{"compound": "orthorhombic Nb₃W₃Mo₂", "space_group": "No. 71", "method": "r²SCAN", "a [Å]": 4.523, "b-axis length [Å]": 4.541, "cell parameter along the c axis [Å]": 12.83, "ρ_calc [g/cm3]": 12.88, "mean nearest-neighbour distance [Å]": 2.766, "shortest interatomic distance [Å]": 2.758}
{"compound": "cubic Ba₂ZrTiO₆", "space_group": "No. 225", "method": "LAK", "formation energy from the elements [eV atom⁻¹]": -3.56}
{"compound": "orthorhombic Ti₅TaRu₆ (001)", "space_group": "No. 71", "system": "13.0 Å slab", "method": "HISS", "D(E) averaged from about 0.2 eV below to about 0.2 eV above E_F [states/eV per atom]": 0.413}
{"compound": "K2PbSSe", "space_group": "P21/m", "system": "(010) surface, 6.5 Å film", "method": "HISS", "ionization potential [eV]": 4.43}
{"compound": "hexagonal FeCoSi", "space_group": "No. 189", "method": "PBEsol", "D(E) averaged from about 0.4 eV below to about 0.4 eV above E_F [states/eV per atom]": 0.898, "spin polarization near the Fermi level [%]": -49.45, "maximum local spin moment [μ_B]": 2.206}
{"compound": "Ta3Sn", "space_group": "Pm-3n", "system": "Mg substituting for Sn, 1 in 8", "method": "r²SCAN", "a [Å]": 5.291, "average of the 12 shortest interatomic distances from the doping site [Å]": 2.946, "relative change in volume per atom [%]": -0.154}
{"compound": "chalcopyrite LiGaSe₂", "method": "PBEsol", "absorption edge at α = 10 μm⁻¹ [eV]": 2.862, "optical reflectivity at a wavelength of 589 nm [%]": 24.16, "RI at 589 nm": 2.933, "imaginary refractive index (589 nm)": 0.020, "RI at 193 nm": 2.099, "imaginary refractive index (193 nm)": 2.009}
{"compound": "tetragonal LiVO₂", "space_group": "No. 141", "system": "neutral O-site vacancy, 32-atom simulation cell", "method": "HSE06", "D(E) averaged from about 0.4 eV below to about 0.4 eV above E_F [states/eV per atom]": 0.022, "total spin moment per cell [μ_B]": 0.001, "maximum local spin moment [μ_B]": 1.615}
{"compound": "monoclinic Ag₂AlTe₃", "space_group": "No. 9", "system": "neutral Ag-on-Al antisite defect, 36-atom simulation cell", "method": "HISS", "D(E) averaged from about 0.4 eV below to about 0.4 eV above E_F [states/eV per atom]": 0.436}
{"compound": "monoclinic Y₅Ru₂O₁₂", "space_group": "No. 12", "system": "Rh-for-Ru substitution, 1-in-4 replacement", "method": "PBEsol", "total spin moment per cell [μ_B]": 7, "maximum local spin moment [μ_B]": 1.434}
{"compound": "orthorhombic Pb₂GeO₄", "space_group": "No. 26", "method": "PBEsol", "average volume per atom [A^3/atom]": 17.0}
{"compound": "monoclinic ordered AlP₀.₂Sb₀.₈", "space_group": "No. 8", "method": "HSE06", "calculated widest DOS gap near the Fermi level E_F [eV]": 1.345, "calculated highest occupied to lowest unoccupied eigenvalue gap [eV]": 1.345}
{"compound": "Co3Ni2Ag", "space_group": "P-6m2", "system": "(11-20) surface, 7.6 Å film", "method": "HSE06", "calculated electronic band gap [eV]": 0.00}
{"compound": "hexagonal SrPd₂In", "space_group": "No. 194", "method": "PET-OMat-S (machine-learned potential)", "average volume per atom [A^3/atom]": 24.2}
{"compound": "trigonal CsSrSbBr₆", "space_group": "No. 149", "method": "PBEsol", "average volume per atom [A^3/atom]": 43.0}
{"compound": "rhombohedral Bi2Te3", "space_group": "R-3m", "system": "sheet, 3 layers", "method": "HSE06", "calculated smallest valence-to-conduction band gap at the same k-point [eV]": 0.932, "experimental value": "bulk Bi2Te3 (R-3m): smallest direct gap 0.18 eV"}
{"compound": "tetragonal Sc₅PtNi₄", "space_group": "No. 123", "method": "r²SCAN", "D(E) averaged from about 0.4 eV below to about 0.4 eV above E_F [states/eV per atom]": 0.627}
{"compound": "Ba4CaNb3O12", "space_group": "Im-3m", "method": "r²SCAN", "a [Å]": 8.331}
{"compound": "trigonal MgPb₂SSe₂", "space_group": "No. 156", "system": "neutral Pb-on-S antisite defect, 24-atom simulation cell", "method": "r2SCAN+rVV10", "remark": "doubtful: the moment doesn't fit the electron count, so bands are partly filled on this k-mesh", "calculated highest occupied to lowest unoccupied eigenvalue gap [eV]": 0.000}
{"compound": "hexagonal YHf₂Zn₆", "space_group": "No. 191", "method": "LDA", "remark": "doubtful: the average over energy may be far from the value at the Fermi level itself, and can even change the other way", "D(E) averaged from about 0.4 eV below to about 0.4 eV above E_F [states/eV per atom]": 0.641}
{"compound": "tetragonal Sc₂TiGa₉", "space_group": "No. 123", "system": "Si-for-Ga substitution (site 4 of 4), 1-in-18 replacement", "method": "r²SCAN", "D(E) averaged from about 0.4 eV below to about 0.4 eV above E_F [states/eV per atom]": 0.400}
{"compound": "tetragonal ScZr₂Zn₅ (100)", "space_group": "No. 139", "system": "4.4 Å slab", "method": "PBEsol", "calculated electronic band gap [eV]": 0.00}
{"compound": "orthorhombic Au₂CuGa₂", "space_group": "No. 42", "method": "PET-OMat-S (machine-learned potential)", "average volume per atom [A^3/atom]": 16.6}
{"compound": "PdTl2BrCl5", "space_group": "I4mm", "method": "r²SCAN", "remark": "doubtful: the cell and its end members may not have kept one structure", "excess enthalpy over a mechanical mixture of Fm3̄m PdTl₂Cl₆ and Fm3̄m PdTl₂Br₆ [meV per atom]": 1.863}